DFT results

We ran revPBE on rubidium incorporated on the barium sublattice (Rb_Ba) in BaPtSi3 (I4mm, tetragonal) (on 1 of 5 sublattice sites) and found that its mean density of states in a window of roughly ±0.4 eV centred on EF is 0.330 states/eV per atom.
We ran DFT-PBEsol on aluminum incorporated on the germanium sublattice (Al_Ge) in ordered Sn0.625Ge0.375 (P-43m, cubic) (on 1 of 12 sublattice sites) and found that its mean density of states in a window of roughly ±0.4 eV centred on EF is 0.118 states/eV per atom.
We ran DFT-PBEsol on Hf2S (P63/mmc, hexagonal) and found that its mean density of states in a window of roughly ±0.4 eV centred on EF is 0.432 states/eV per atom.
We ran LAK on Ti3C2Ge (P63/mmc, hexagonal) and found that its mean density of states in a window of roughly ±0.4 eV centred on EF is 0.311 states/eV per atom.
We ran RPBE+D3 on InAl3C3 (P-6m2, hexagonal) and found that its mean density of states in a window of roughly ±0.4 eV centred on EF is 0.256 states/eV per atom.
We ran DFT-PBE on ordered Hf0.25Zr0.75Si2 (C222, orthorhombic) and found that its mean density of states in a window of roughly ±0.4 eV centred on EF is 0.343 states/eV per atom.
We ran DFT-PBEsol on a neutral Ru-on-Co antisite in RuCoAl2 (P4/mmm) (32-atom cell) and found that its mean density of states in a window of roughly ±0.4 eV centred on EF is 0.570 states/eV per atom.
When Ga4N3P (P3m1, trigonal) is calculated with r²SCAN+rVV10, the mean density of states in a window of roughly ±0.4 eV centred on EF is 0.046 states/eV per atom.
We ran DFT-r2SCAN on neutral germanium on the carbon site (Ge_C) in SnGeCSi5 (P1, triclinic) (periodic cell with 32 atoms) and found that its mean density of states in a window of roughly ±0.4 eV centred on EF is 0.096 states/eV per atom.
When a neutral nitrogen interstitial defect (N_i) in Na3In (I4/mmm, tetragonal) (periodic cell with 32 atoms) is calculated with DFT (LDA), the mean density of states in a window of roughly ±0.4 eV centred on EF is 0.474 states/eV per atom.
When MoN (P63/mmc) is calculated with SCAN, the mean density of states in a window of roughly ±0.4 eV centred on EF is 0.386 states/eV per atom.
We ran DFT-PBE on germanium incorporated on the aluminum sublattice (Ge_Al) in RuAl2 (P4/mmm, tetragonal) (on 1 of 16 sublattice sites) and found that its mean density of states in a window of roughly ±0.4 eV centred on EF is 0.370 states/eV per atom.